Computed values

HSE06 run on an O vacancy near the interface of GeO2 on Ge(110), 4.4 Å into the amorphous GeO2 from interface 1, at a site bonded to 2 Ge (remark: one site in one model; this method missed its lab check) finished: isotropic Ge-73 hyperfine coupling of the atom with the most spin (charge state +1) = -669.5 MHz
HSE06 run on single silicon vacancy near the boundary between SiO2 and (110) Si0.75Ge0.25 epitaxially strained to Si, Si0.75Ge0.25 side of interface 2, d = 2.6 Å, NN = 2 Ge + 2 Si (remark: one site in one model; this method missed its lab check) finished: isotropic Ge-73 hyperfine coupling of the atom with the most spin (charge state -1) = -148.5 MHz